(10-10)-oriented Y6Ga2Al surface (P-62m), 20.2 Å thick | HSE12s | workfunction: 2.79 eV
(111)-oriented Ir6Al2B surface (Fm-3m), 18.1 Å thick | rMS-RPBEl | workfunction: 5.31 eV
(100)-oriented CaRhGa3 surface (I4mm), 12.6 Å thick | LDA (remark: doubtful: the cell's symmetry or starting geometry may have kept it from a lower structure) | workfunction: 3.88 eV
(110)-oriented Nb2RhCo surface (P4/mmm), 5.9 Å thick | r2SCAN+rVV10 | workfunction: 4.34 eV
(111)-oriented Ti6Ga2O surface (Fm-3m), 9.3 Å thick | PBEsol | workfunction: 4.39 eV
(010)-oriented Sc5S6 surface (C2/m), 16.3 Å thick | HSE06 | workfunction: 3.23 eV
(100)-oriented Zr2PtSi2 surface (Immm), 3.8 Å thick | HSE06 | workfunction: 3.82 eV
Au2AgZn4 (R-3m), (10-11) surface, 11.1 Å film | HSE06 | workfunction: 3.98 eV
(100)-oriented ZrCuGeAs surface (P4/nmm), 5.5 Å thick | optPBE-vdW | workfunction: 4.70 eV
(010)-oriented Co3NiCu3 surface (Imm2), 8.7 Å thick | PBEsol | workfunction: 4.77 eV
(10-10)-oriented Hf3C2N surface (P-3m1), 11.2 Å thick | vdW-DF-cx | workfunction: 4.04 eV
vanadium tetraphosphide (VP4) (C2/m), (001) surface plane, 9.8 Å thick | r2SCAN+rVV10 | workfunction: 5.28 eV
WPd2Ag (P4/mmm), (110) surface, 5.9 Å film | r2SCAN | workfunction: 4.59 eV
Ca2Cr3O8 (C2/m), (110) surface, 5.1 Å film | PBEsol | workfunction: 4.53 eV
Nb2Ru6B (Fm-3m), (111) surface, 18.2 Å film | HSE06 | workfunction: 4.71 eV
BaZnAl3, (100) thin film, ≈13 Å thick, Zn → Cd substitution at the outermost Zn sites | vdW-DF3-opt1 | workfunction: 3.72 eV
ruthenium(III) iodide (RuI3) (P-31m), 2D sheet, 1-layer slab | r2SCAN | workfunction: 5.31 eV
(001)-oriented RuAsTe surface (P2_1/c), 14.7 Å thick | HSE06 | workfunction: 4.63 eV
(11-20)-oriented MoRhCo2 surface (P3m1), 4.0 Å thick | r2SCAN | workfunction: 4.30 eV
(11-20)-oriented RuRh2Pd surface (R-3m), 4.0 Å thick | HSE06 | workfunction: 4.13 eV
(100)-oriented Ta4Rh5 surface (I4/mmm), 8.4 Å thick | PBEsol | workfunction: 4.30 eV
(11-20)-oriented Co2PdNi4 surface (R3m), 5.0 Å thick | PBEsol | workfunction: 4.60 eV
WRh2Co, (100) film, about 8 Å thick ({0001} on the underlying hexagonal axes), with Mo for the outermost Co | r2SCAN (remark: doubtful) | workfunction: 5.24 eV
Mg3RhCu2, (110) thin film, ≈9 Å thick, Mg → Zn substitution at the outermost Mg sites | r2SCAN | workfunction: 4.50 eV